Computed values

Q: What does r²SCAN give for a dilute O solute on N's site in ε-Fe2N (P-31m) (remark: with a chemical potential of -0.26 eV for the replaced atom)?
A: The solution energy E_sol (elemental solute reference) is -1.61 eV.

Q: What does r²SCAN give for an isolated Fe solute atom in marcasite-type CoSe2 (remark: it replaces Co; with a chemical potential of -1.01 eV for the replaced atom)?
A: The solution energy E_sol (elemental solute reference) is -0.78 eV.

Task: estimate the r²SCAN result for an isolated Mn solute atom in B2 FeCo (remark: it replaces Fe; with a chemical potential of -0.43 eV for the replaced atom).
Answer: solution energy E_sol (elemental solute reference) -0.63 eV

Task: estimate the r²SCAN result for an isolated Se solute atom in ScMnGe (P-62m) (remark: it replaces Ge; with a chemical potential of -1.44 eV for the replaced atom).
Answer: solution energy E_sol (elemental solute reference) -1.99 eV

Q: What does r²SCAN give for an isolated Cu solute atom in cementite-type Cr3C (remark: it replaces Cr; with a chemical potential of 0.0 eV for the replaced atom)?
A: The solution energy E_sol (elemental solute reference) is 0.96 eV.

Task: estimate the r²SCAN result for an isolated Mg solute atom in CaIrZn3 (P4/nmm) (remark: it replaces Zn; with a chemical potential of -0.19 eV for the replaced atom).
Answer: solution energy E_sol (elemental solute reference) -0.03 eV

Q: What does r²SCAN give for an isolated Ni solute atom in Co4Pt5 (I4/mmm) (remark: it replaces Co; with a chemical potential of -0.1 eV for the replaced atom)?
A: The solution energy E_sol (elemental solute reference) is -0.21 eV.

Task: estimate the r²SCAN result for an isolated Mn solute atom in L12 Cu3Au (Pm-3m) (remark: it replaces Cu; with a chemical potential of -0.03 eV for the replaced atom).
Answer: solution energy E_sol (elemental solute reference) -0.20 eV

Q: What does r²SCAN give for an isolated Ti solute atom in PbOsO3 (Fd-3m) (remark: it replaces Os; with a chemical potential of 0.0 eV for the replaced atom)?
A: The solution energy E_sol (elemental solute reference) is -6.76 eV.

Task: estimate the r²SCAN result for an isolated Ag solute atom in Mo (remark: it replaces Mo).
Answer: solution energy E_sol (elemental solute reference) 2.01 eV, ΔH_soln (at solute saturation) 2.01 eV, misfit volume ΔV 1.1 Å³ per solute atom and vacancy–solute binding energy at the most strongly binding neighbor site 0.49 eV

Task: estimate the r²SCAN result for a dilute C solute on Si's site in CoNi3Si8 (Pm-3m) (remark: with a chemical potential of -0.21 eV for the replaced atom).
Answer: solution energy E_sol (elemental solute reference) 4.10 eV

Q: What does r²SCAN give for an isolated Te solute atom in δ-NbN (remark: it replaces N; with a chemical potential of -1.78 eV for the replaced atom)?
A: The solution energy E_sol (elemental solute reference) is 6.01 eV.

Q: What does r²SCAN give for an isolated Cu solute atom in TiN (remark: it replaces Ti; with a chemical potential of -2.86 eV for the replaced atom)?
A: The solution energy E_sol (elemental solute reference) is 1.72 eV.

Q: What does r²SCAN give for an isolated Y solute atom in SrRuO3 (I4/mcm) (remark: it replaces Ru; with a chemical potential of -1.12 eV for the replaced atom)?
A: The solution energy E_sol (elemental solute reference) is -7.41 eV.

Task: estimate the r²SCAN result for a dilute Y solute in MnCu3 (Pm-3m) (remark: it replaces Mn; with a chemical potential of -0.18 eV for the replaced atom).
Answer: solution energy E_sol (elemental solute reference) 0.74 eV

Q: What does r²SCAN give for an isolated Cu solute atom in anti-CdI2-type Ta2C (remark: it replaces Ta; with a chemical potential of -0.64 eV for the replaced atom)?
A: The solution energy E_sol (elemental solute reference) is 2.76 eV.

Task: estimate the r²SCAN result for dilute O substituting for S (O_S) in Ta3S2 (Aem2) (remark: with a chemical potential of -2.18 eV for the replaced atom).
Answer: solution energy E_sol (elemental solute reference) -3.88 eV

Q: What does r2SCAN+rVV10 give for a dilute Mn solute in Ti3Te4 (C2/m) (remark: it replaces Ti; with a chemical potential of -0.99 eV for the replaced atom)?
A: The solution energy E_sol (elemental solute reference) is -0.44 eV.

Task: estimate the r2SCAN+rVV10 result for an isolated Si solute atom in 1T-VS2 (remark: it replaces V; with a chemical potential of -3.08 eV for the replaced atom).
Answer: solution energy E_sol (elemental solute reference) -1.81 eV

Task: estimate the r²SCAN result for a dilute Te solute in LuNi4B (P6/mmm) (remark: it replaces Ni; with a chemical potential of -0.3 eV for the replaced atom).
Answer: solution energy E_sol (elemental solute reference) -0.09 eV

Task: estimate the r²SCAN result for an isolated Ni solute atom in Heusler MgPd2Sb (remark: it replaces Pd; with a chemical potential of -0.49 eV for the replaced atom).
Answer: solution energy E_sol (elemental solute reference) 0.41 eV

Task: estimate the r²SCAN result for a dilute O solute on N's site in ZrTi7N8 (Fm-3m) (remark: with a chemical potential of -2.92 eV for the replaced atom).
Answer: solution energy E_sol (elemental solute reference) -4.68 eV

Task: estimate the r²SCAN result for an isolated Sn solute atom in B2 NiAl (Pm-3m) (remark: it replaces Al; with a chemical potential of -1.14 eV for the replaced atom).
Answer: solution energy E_sol (elemental solute reference) 0.62 eV

Q: What does r²SCAN give for an isolated Au solute atom in CrB-type VB (remark: it replaces V; with a chemical potential of -1.21 eV for the replaced atom)?
A: The solution energy E_sol (elemental solute reference) is 3.71 eV.